Simulation summary

Formula, System, Theory, Remark, net unpaired electron count at an internuclear distance of 1.2 Å, net unpaired electron count at an internuclear distance of 1.6 Å, net unpaired electron count at an internuclear distance of 3 Å, net unpaired electron count at an internuclear distance of 3.25 Å, net unpaired electron count at an internuclear distance of 3.5 Å
"Kr–La pair (neutral atoms, isolated)", "lowest-energy state found, separate α and β spatial orbitals", scalar-relativistic PBE0, unlike r2SCAN's, 1, 1, 1, 1, 1